Computed values

CH3OH* → CH3* + OH* on Ru(0001) precovered with 11.8 F atoms/nm², cell cross-section 1.02 nm^2 by RPBE//rev-vdW-DF2 => activation barrier from the adsorbed reactant 2.74 eV, reverse activation barrier from the separately adsorbed products 1.18 eV, energy of the transition state relative to the gas-phase reactant 2.20 eV, energy of the transition state less that on the clean surface, both relative to the gas 0.50 eV
loss of one H atom from adsorbed 2,4-pentanedionate to give CH3C(O)CHC(CH2)O(a) and H(a) on Rh(100), acac: acetylacetonate by optB88-vdW//rev-vdW-DF2 (remark: the same calculation in rev-vdW-DF2 missed its lab check) => activation barrier from the adsorbed reactant 0.39 eV
the reaction IrCl(CO)3* → Ir(CO)3* + Cl* on Ir(111) precovered with 7.8 Si per nm², 1.03 nm² cell by rev-vdW-DF2 (remark: this method missed its lab check on clean surfaces' barriers; a bond is so stretched that an adsorbate may be little more than its pieces; it may split as it lands; the surface itself rearranges) => activation barrier from the adsorbed reactant 0.01 eV
reaction MoO2(acac)2* → MoO2(CH3C(O)CHC(CH2)O)(acac)* + H* on Mo(321) precovered with 5.4 CO per nm², 1.67 nm² cell, acac: acetylacetonate by r2SCAN+rVV10//rev-vdW-DF2 (remark: the same calculation in rev-vdW-DF2 missed its lab check on clean surfaces' barriers; the surface itself rearranges; the layer rearranges into a higher form than its reference, and a lower one may exist) => activation barrier from the adsorbed reactant 1.00 eV, energy of the transition state relative to the gas-phase reactant -4.46 eV